Computed values

RPBE run on Ta2ZnSi (Pmmm, no. 47), with the lattice vectors of Ta2ZnGe finished: density of states within about 0.2 eV of the Fermi level = 0.461 states/eV per atom
WC run on Hf2MoNbN4 (P-6m2) finished: density of states within about 0.2 eV of the Fermi level = 0.424 states/eV per atom
optB88-vdW run on NbSSe (P63mc) finished: density of states within about 0.2 eV of the Fermi level = 0.967 states/eV per atom
PBE run on AuAg2In2 (Aea2, no. 41), under 8 GPa (remark: doubtful) finished: density of states within about 0.2 eV of the Fermi level = 0.367 states/eV per atom
r2SCAN run on AlB2-type yttrium diboride finished: density of states within about 0.2 eV of the Fermi level = 0.285 states/eV per atom, mean Fermi velocity = 6.507 10⁵ m/s
PBE+D3(BJ) run on MgSnO2I2 (Pmm2, no. 25), with the lattice vectors of MgGeO2I2 finished: density of states within about 0.2 eV of the Fermi level = 0.280 states/eV per atom
PBE run on Co5AgCu2 (Pm, no. 6), under biaxial strain of +0.8% in the (100) plane finished: density of states within about 0.2 eV of the Fermi level = 1.033 states/eV per atom, spin polarisation near the Fermi level = -72.14 %, largest spin moment on one atom = 1.725 μB, energy relative to the unstrained cell = 1.205 meV/atom, mean in-plane stress, positive in tension = 2.016 GPa
PBE run on Zr5C2N3 (C2/m), +5.4% shear strain between [010] and [100] finished: density of states within about 0.2 eV of the Fermi level = 0.250 states/eV per atom, energy relative to the unstrained cell = 21.42 meV/atom, shear stress = 10.17 GPa
PBEsol run on PtCu4 (Immm) finished: density of states within about 0.2 eV of the Fermi level = 0.365 states/eV per atom
PBEsol run on ZrTaS2Te2, nanosheet finished: density of states within about 0.2 eV of the Fermi level = 0.555 states/eV per atom
PBEsol run on Pt2GeSi (Pmc2_1, no. 26) finished: density of states within about 0.2 eV of the Fermi level = 0.232 states/eV per atom
r2SCAN run on SrCaZrRuO6 (Pmmm, no. 47) (remark: doubtful) finished: density of states within about 0.2 eV of the Fermi level = 0.168 states/eV per atom, spin polarisation near the Fermi level = -99.97 %, largest spin moment on one atom = 1.452 μB
PBE run on Cu2Zn3O5 (R3m, no. 160) finished: density of states within about 0.2 eV of the Fermi level = 0.564 states/eV per atom, spin polarisation near the Fermi level = -12.75 %, largest spin moment on one atom = 0.202 μB
PBE+D3(BJ) run on TaSTe (P-6m2, no. 187) finished: density of states within about 0.2 eV of the Fermi level = 1.105 states/eV per atom
MS2 run on TiHfCN (P4/mmm, no. 123), under biaxial strain of -2% in the (001) plane finished: density of states within about 0.2 eV of the Fermi level = 0.256 states/eV per atom, mean Fermi velocity = 7.553 10⁵ m/s, energy relative to the unstrained cell = 21.30 meV/atom, mean in-plane stress, positive in tension = -16.03 GPa
PBEsol run on ErP2 (P6/mmm, no. 191) finished: density of states within about 0.2 eV of the Fermi level = 2.530 states/eV per atom, mean Fermi velocity = 1.510 10⁵ m/s, spin polarisation near the Fermi level = -82.94 %, largest spin moment on one atom = 2.417 μB
PW91 run on GaSb3N4 (P-43m) finished: density of states within about 0.2 eV of the Fermi level = 0.432 states/eV per atom
PBE run on WMoSi4 (P4/mmm, no. 123), ε = +2% along [110], all other strain components zero finished: density of states within about 0.2 eV of the Fermi level = 0.085 states/eV per atom
SCAN run on B2 ScCd (Pm-3m, no. 221) finished: density of states within about 0.2 eV of the Fermi level = 0.725 states/eV per atom, mean Fermi velocity = 4.691 10⁵ m/s
PBE run on Pb2HfRuO6 (C2/m, no. 12) finished: density of states within about 0.2 eV of the Fermi level = 0.310 states/eV per atom, spin polarisation near the Fermi level = -98.32 %, largest spin moment on one atom = 1.063 μB
PBE run on MgAl (R-3m, no. 166), under uniaxial strain of +1.5% in the [1-100] direction finished: density of states within about 0.2 eV of the Fermi level = 0.380 states/eV per atom, mean Fermi velocity = 12.77 10⁵ m/s, energy relative to the unstrained cell = 0.996 meV/atom, uniaxial stress, positive in tension = 1.113 GPa
PBE run on HfTiSi2 (Pmmm, no. 47) finished: density of states within about 0.2 eV of the Fermi level = 0.516 states/eV per atom, mean Fermi velocity = 4.329 10⁵ m/s
PW91 run on ZrTiGe2 (Amm2, no. 38) finished: density of states within about 0.2 eV of the Fermi level = 0.408 states/eV per atom
LAK run on AuAg (P6_3/mmc, no. 194) finished: density of states within about 0.2 eV of the Fermi level = 0.266 states/eV per atom, mean Fermi velocity = 9.221 10⁵ m/s